Calculations on Ti₂SnS₃Se₃ (space group P3m1) (ε_[11̄00] = -1%, uniaxial) with r2SCAN+rVV10 yield a volume of 22 Å³ per atom.
Calculations on Na₂Sb₂TeSe₃ (space group P1) with HSE06 yield a volume of 29 Å³ per atom.